First-principles data

hydroxylated α-Al$_2$O$_3$(0001) with 15.3 bridging OH/nm², reaction O-H* + O-TiCl3* → (O)2TiCl2* + HCl (later ligand exchange; following O-H* + TiCl4 → O-TiCl3* + HCl; the grafted Ti is bonded to one O and two OH of the surface), lateral cell area of 1.37 nm² by transition-state theory on r2SCAN+rVV10 (remark: this method missed its lab check on barriers; the products lie above the transition state) => log10 k (k in s⁻¹) at 100 °C -0.2, log10 k (k in s⁻¹) at 200 °C 2.6, log10 k (k in s⁻¹) at 300 °C 4.4, log10 k (k in s⁻¹) at 400 °C 5.7